{"compound": "triclinic FeSi₁₅(CN₂)₈N₁₆", "space_group": "P1, No. 1", "method": "r2SCAN0", "calculated density [g/cm^3]": 2.34, "energy relative to competing phases [meV/atom]": 145}
{"compound": "orthorhombic Ta₃GeN", "space_group": "Cmcm, No. 63", "method": "r2SCAN+rVV10", "calculated density [g/cm^3]": 14.77, "energy relative to competing phases [meV/atom]": 86, "E_coh per atom [eV per atom]": 7.53, "Fermi-level density of states [per eV per atom]": 0.35}
{"compound": "tetragonal Hf₂NbIn", "space_group": "P4/mmm, No. 123", "method": "DFT (r2SCAN)", "calculated density [g/cm^3]": 11.22, "energy relative to competing phases [meV/atom]": -5, "E_coh per atom [eV per atom]": 5.57, "Fermi-level density of states [per eV per atom]": 0.83}
{"compound": "Nb3GeC", "space_group": "Cmcm", "method": "DFT (r2SCAN)", "calculated density [g/cm^3]": 8.17, "energy relative to competing phases [meV/atom]": -16, "E_coh per atom [eV per atom]": 6.79, "Fermi-level density of states [per eV per atom]": 0.45}
{"compound": "monoclinic ordered HfSe₁.₅S₁.₅", "space_group": "Pm, No. 6", "method": "r2SCAN+rVV10", "calculated density [g/cm^3]": 6.53, "energy relative to competing phases [meV/atom]": 13, "E_coh per atom [eV per atom]": 5.14}
{"compound": "cubic FeSb₃", "space_group": "Im3̄, No. 204", "method": "DFT (r2SCAN)", "calculated density [g/cm^3]": 7.18, "energy relative to competing phases [meV/atom]": 49, "E_coh per atom [eV per atom]": 3.03, "Fermi-level density of states [per eV per atom]": 0.16}
{"compound": "monoclinic Th(TeO₃)₂", "space_group": "P2₁/c, No. 14", "method": "DFT (r2SCAN)", "calculated density [g/cm^3]": 6.61, "energy relative to competing phases [meV/atom]": -32, "E_coh per atom [eV per atom]": 5.19, "measured": "Th(TeO3)2 (cubic): density 5.95 g/cm³ (X-ray density, powder X-ray diffraction)"}
{"compound": "orthorhombic Sc₄GeTe₃", "space_group": "Cmmm, No. 65", "method": "DFT (r2SCAN)", "calculated density [g/cm^3]": 5.38, "energy relative to competing phases [meV/atom]": 16, "E_coh per atom [eV per atom]": 4.61, "Fermi-level density of states [per eV per atom]": 0.49}
{"compound": "MgAl2GeN4", "space_group": "Pmn21", "method": "r2SCAN+rVV10", "calculated density [g/cm^3]": 3.91, "energy relative to competing phases [meV/atom]": 5, "E_coh per atom [eV per atom]": 5.30}
{"compound": "wolframite-type MnMoO₄", "space_group": "P2/c, No. 13", "method": "r2SCAN+U", "calculated density [g/cm^3]": 5.20, "energy relative to competing phases [meV/atom]": -78, "measured": "MnMoO4 (monoclinic, C2/m): density 4.05 g/cm³ (298 K)"}
{"compound": "orthorhombic K₃TeCl", "space_group": "Pnma, No. 62", "method": "r2SCAN+rVV10", "calculated density [g/cm^3]": 2.44, "energy relative to competing phases [meV/atom]": 39, "E_coh per atom [eV per atom]": 2.92}
{"compound": "hexagonal Zr₃₆RhGe₁₇N₁₈", "space_group": "P6̄m2, No. 187", "method": "DFT (r2SCAN)", "calculated density [g/cm^3]": 7.09, "energy relative to competing phases [meV/atom]": 160, "E_coh per atom [eV per atom]": 6.30, "Fermi-level density of states [per eV per atom]": 0.43}
{"compound": "chalcopyrite LiInSe₂", "method": "r2SCAN+rVV10", "calculated density [g/cm^3]": 4.50, "E_coh per atom [eV per atom]": 3.44, "measured": "LiInSe2 (orthorhombic, Pna21): density 4.47 g/cm³"}
{"compound": "triclinic V₄Mo₂O₁₃", "space_group": "P1, No. 1", "method": "r2SCAN+U", "calculated density [g/cm^3]": 4.25}
{"compound": "Sc4V23FeGe24", "space_group": "C2", "method": "DFT (r2SCAN)", "calculated density [g/cm^3]": 6.70, "energy relative to competing phases [meV/atom]": 8, "E_coh per atom [eV per atom]": 4.71, "Fermi-level density of states [per eV per atom]": 0.26}
{"compound": "ZrSbSe", "space_group": "Pnma", "method": "DFT (r2SCAN)", "calculated density [g/cm^3]": 7.19, "energy relative to competing phases [meV/atom]": 184, "E_coh per atom [eV per atom]": 4.51, "Fermi-level density of states [per eV per atom]": 0.57}
{"compound": "monoclinic MnAl₂Si", "space_group": "P2₁/c, No. 14", "method": "DFT (r2SCAN)", "calculated density [g/cm^3]": 3.84, "E_coh per atom [eV per atom]": 3.93}
{"compound": "beta-Ga2O3", "space_group": "C2/m", "system": "no spin", "method": "DFT (r2SCAN)", "calculated density [g/cm^3]": 5.93, "E_coh per atom [eV per atom]": 4.93, "measured": "Ga2O3 (C2/m): cohesive energy 4.94 eV per atom (heats of formation); Ga2O3 (β, C2/m): density 5.88 g/cm³ (X-ray density)"}
{"compound": "rhombohedral Hf₄BN₂", "space_group": "R3̄m, No. 166", "method": "DFT (r2SCAN)", "calculated density [g/cm^3]": 12.79, "energy relative to competing phases [meV/atom]": 72, "E_coh per atom [eV per atom]": 7.26, "Fermi-level density of states [per eV per atom]": 0.36}
{"compound": "ZnAl₂O₄ spinel", "space_group": "Fd3̄m, No. 227", "method": "r2SCAN+rVV10", "calculated density [g/cm^3]": 4.65, "energy relative to competing phases [meV/atom]": -65, "E_coh per atom [eV per atom]": 5.89, "measured": "density 4.62 g/cm³ (gahnite, 298 K)"}
{"compound": "Ti4MoIr3", "space_group": "I4/mmm", "method": "DFT (r2SCAN)", "calculated density [g/cm^3]": 12.01, "energy relative to competing phases [meV/atom]": -16, "E_coh per atom [eV per atom]": 6.58, "Fermi-level density of states [per eV per atom]": 0.51}
{"compound": "TlBaAg2Te4", "space_group": "I4mm", "method": "r2SCAN+rVV10", "calculated density [g/cm^3]": 7.30, "energy relative to competing phases [meV/atom]": -2, "E_coh per atom [eV per atom]": 3.28, "Fermi-level density of states [per eV per atom]": 0.19}
{"compound": "olivine-type Mg₂SnSe₄", "method": "r2SCAN+rVV10", "calculated density [g/cm^3]": 4.59, "energy relative to competing phases [meV/atom]": 11, "E_coh per atom [eV per atom]": 3.58}
{"compound": "cubic ThIr₂", "space_group": "Fd3̄m, No. 227", "method": "DFT (r2SCAN)", "calculated density [g/cm^3]": 18.11, "energy relative to competing phases [meV/atom]": 7, "E_coh per atom [eV per atom]": 7.59, "Fermi-level density of states [per eV per atom]": 1.04}
{"compound": "monoclinic Ba₆Zn₂O", "space_group": "P2₁/c, No. 14", "method": "r2SCAN+rVV10", "calculated density [g/cm^3]": 4.65, "energy relative to competing phases [meV/atom]": 48, "E_coh per atom [eV per atom]": 2.85, "Fermi-level density of states [per eV per atom]": 0.81}
{"compound": "trigonal S", "space_group": "P3₂21, No. 154", "method": "r2SCAN+rVV10", "calculated density [g/cm^3]": 2.24, "energy relative to competing phases [meV/atom]": 22, "E_coh per atom [eV per atom]": 3.05, "measured": "S (Fddd): cohesive energy 279 kJ/mol (atomization enthalpy at 298 K); S (rhombic α, Fddd): density 2.07 g/cm³ (293 K)"}
{"compound": "monoclinic TiNb₂C₂", "space_group": "C2/c, No. 15", "method": "DFT (r2SCAN)", "calculated density [g/cm^3]": 6.64, "energy relative to competing phases [meV/atom]": 52, "E_coh per atom [eV per atom]": 7.24, "Fermi-level density of states [per eV per atom]": 0.66}
{"compound": "spinel MgSc2Se4", "space_group": "Fd-3m", "method": "r2SCAN+rVV10", "calculated density [g/cm^3]": 4.14, "energy relative to competing phases [meV/atom]": 1, "E_coh per atom [eV per atom]": 4.84}
{"compound": "GeSe2", "space_group": "Fdd2", "method": "DFT (r2SCAN)", "calculated density [g/cm^3]": 4.17, "energy relative to competing phases [meV/atom]": -26, "E_coh per atom [eV per atom]": 3.29, "measured": "GeSe2 (amorphous): density 4.16 g/cm³ (293 K); GeSe2 (phase not stated): cohesive energy 3.14 eV per atom (heats of formation)"}
{"compound": "tetragonal Zr₅Si₄", "space_group": "P4₁2₁2, No. 92", "method": "DFT (r2SCAN)", "calculated density [g/cm^3]": 5.67, "energy relative to competing phases [meV/atom]": 0, "E_coh per atom [eV per atom]": 6.19, "Fermi-level density of states [per eV per atom]": 0.52, "measured": "density 5.682 g/cm³ (X-ray)"}
{"compound": "alpha-YAl₃", "method": "DFT (r2SCAN)", "calculated density [g/cm^3]": 3.59, "energy relative to competing phases [meV/atom]": -27, "E_coh per atom [eV per atom]": 4.19, "Fermi-level density of states [per eV per atom]": 0.34, "measured": "YAl3 (phase not stated): density 3.613 g/cm³ (X-ray density)"}
{"compound": "orthorhombic PrTiN₂", "space_group": "Pmmn, No. 59", "method": "DFT (r2SCAN)", "calculated density [g/cm^3]": 6.57, "energy relative to competing phases [meV/atom]": 46, "Fermi-level density of states [per eV per atom]": 0.37}